Calculated properties

Task: estimate the DFT (PBEsol) result for mixed-valence perovskite CsAuCl3 (+2.4% uniaxial strain along [001], other dimensions held).
Answer: strain-induced change in total energy 1.336 meV atom⁻¹ and axial stress under uniaxial loading (tensile positive) 0.714 GPa

Task: estimate the DFT (PBEsol) result for SnSi5C6 (space group P3m1).
Answer: CBM effective mass 0.44 m₀

Q: What does DFT-LDA give for Ni2ReSn (space group Fm-3m) (remark: doubtful: the cell is unstable against strain in DFT)?
A: The elastic constant C11 is 242.8 GPa, the elastic constant C12 is 274.4 GPa and the elastic constant C44 is 102.9 GPa.

Task: estimate the DFT (PBEsol) result for Be3In (space group P-6m2).
Answer: density 4.448 g cm⁻³, mean nearest-neighbor separation 2.380 Å, lattice constant a 2.833 Å, unit cell dimension c 7.617 Å and mean distance d_avg of the 12 nearest atoms from the In site 2.821 Å

Q: What does DFT (PBE) give for Ce2CoZrO6 (space group Fm-3m)?
A: The net magnetization is 0.30 Bohr magnetons per atom.

Task: estimate the DFT (PBE) result for SnGe4Si (space group Imm2) (+2% biaxial strain in the (001) plane, other dimensions held) (remark: doubtful).
Answer: strain-induced change in total energy 7.831 meV atom⁻¹

Task: estimate the DFT (PBE) result for ordered W0.5Mo0.5N (space group P3m1).
Answer: V/N 11.9 Å3/atom

Task: estimate the DFT (PBEsol) result for ordered Hg0.5Zn0.5S (space group P3m1) (remark: without LO-TO splitting).
Answer: highest phonon wavenumber at q = 0 (without LO–TO splitting) 326 1/cm

Q: What does LAK give for HfWO4 (space group P4/mmm)?
A: The density of states within about 0.2 eV of the Fermi energy is 0.747 states/eV per atom.

Task: estimate the PET-OMat-S (machine-learned potential) result for HfZr2CN2 (space group C2/m) (+0.5% biaxial strain in the (001) plane).
Answer: strain-induced change in total energy 0.846 meV atom⁻¹ and average in-plane normal stress (+ tensile, − compressive) 2.206 GPa

Task: estimate the CHGNet 0.3.0 (machine-learned potential) result for HfWO5 (space group Pm) (+1.5% biaxial strain in the (100) plane).
Answer: V/N 14.5 Å3/atom

Q: What does DFT (PBEsol) give for Fe5Co6Pt2Ni (space group P4mm) (+3% uniaxial strain along [110], other dimensions held)?
A: The mean nearest-neighbor separation is 2.421 Å, the min. Co–1NN distance is 2.372 Å and the d_max from Co to its first coordination shell is 2.846 Å.